- rhombohedral Sb2Te3 [R-3m], I on Te's site, on the 6c site with 3 Sb neighbours at a mean 3.00 Å: DD-RSH-CAM dNN(I–Sb) at q = +1 3.23 Å, displacement of I from the lattice site in charge state +1 0.04 Å